DFT results

We ran PET-OMAD-S (machine-learned potential) on Zn replacing Mg in Ga<sub>3</sub>Y<sub>4</sub>Mg (P4/mmm, no. 123) (1 in 4) and found that its substitutional energy is -0.69 eV. When Sn replacing As in Ga<sub>4</sub>P<sub>2</sub>AsSb (P222<sub>1</sub>, no. 17) (1 in 4) is calculated with r2SCAN (remark: doubtful), the M<sub>tot</sub> per cell is 0.321 μ_B and the maximum local spin moment is 0.052 μ_B. When a neutral Pt antisite on the Al site (next to 5 Al, 4 Ni and 4 Pt) in Al<sub>5</sub>Ni<sub>2</sub>PtCo<sub>2</sub> (P4mm, no. 99) (40-atom cell) is calculated with mBEEF, the N(E) within ~0.4 eV of E<sub>F</sub> is 0.459 states/eV per atom. We ran PBEsol on AuLa<sub>2</sub>LiO<sub>2</sub>Se<sub>2</sub> (P-4m2, no. 115) and found that its a-axis lattice constant is 4.084 Å and its unit cell dimension c is 8.927 Å. When neutral Li at an interstitial site in MgAgAs-type SnAuEr (24-atom cell) is calculated with HSE06, the spin polarization near the Fermi level is 7.35 %, the M<sub>tot</sub> per cell is 24.23 μ_B and the maximum local spin moment is 3.026 μ_B. When Pt substituting for Ti (14-fold site) in Ti (P6/mmm) (1 in 36) is calculated with r2SCAN, the N(E) within ~0.4 eV of E<sub>F</sub> is 1.044 states/eV per atom. We ran rVV10 on a two-dimensional structure of Pt<sub>4</sub>HfS<sub>2</sub>Se<sub>8</sub> (Cm, no. 8) (1 layer) and found that its electron affinity is 4.84 eV. When P replacing O in anticotunnite lithia (12.5% P) is calculated with PBEsol+SOC, the M<sub>tot</sub> per cell is 0.998 μ_B, the maximum local spin moment is 0.295 μ_B and the maximum magnitude of the site-projected orbital moment is 0.003 μ_B. We ran r2SCAN on the (100) surface of Sr2IrO3 (Immm) (3.6 Å film) and found that its E<sub>surf</sub> is 1.03 J/m2. We ran r2SCAN on a (11-20)-oriented surface of PtCo (R3m, no. 160) (4.0 Å film) and found that its work function Φ is 4.67 eV. When Au replacing Be (site 1 of 2) in Be<sub>2</sub>MgTe<sub>3</sub> (Cc, no. 9) (1 in 12) is calculated with WC (remark: doubtful: the moment doesn't fit the electron count, so bands are partly filled on this k-mesh), the computed widest band gap in the vicinity of the Fermi level is 1.844 eV and the computed HOMO-LUMO energy gap ΔE<sub>HL</sub> is 0.000 eV. We ran MS-PBEl on a neutral Al antisite on the In site in AlGa<sub>3</sub>In<sub>4</sub>Se<sub>8</sub> (P-42m, no. 111) (32-atom cell, from the pure elements) (remark: doubtful: it includes the strain energy of another functional's geometry) and found that its defect formation enthalpy ΔH<sub>f</sub> is 0.48 eV. When a neutral vanadium antisite on the Zr site in a sheet of VZr<sub>2</sub>Se<sub>6</sub> (36-atom cell) is calculated with HISS (remark: doubtful: this k-mesh is coarse for a metal), the work function Φ is 6.64 eV. We ran LDA on a (11-20)-oriented surface of PtRu (R-3m, no. 166) (5.4 Å film) (remark: doubtful: it includes the strain energy of another functional's geometry) and found that its E<sub>surf</sub> is 2.86 J/m2. When Sr replacing K (12-fold site) in Ruddlesden-Popper Zn<sub>2</sub>K<sub>3</sub>F<sub>7</sub> (1 in 6) is calculated with OFR2 (remark: doubtful: it includes the strain energy of another functional's geometry), the substitutional energy is -0.07 eV. When LuLiTe<sub>2</sub> (R-3m, no. 166) is calculated with HSE06, the a-axis lattice constant is 4.272 Å, the unit cell dimension c is 21.05 Å, the volumetric mass density is 6.545 g/cm^3, the mean NN distance is 3.025 Å and the shortest interatomic distance is 3.023 Å.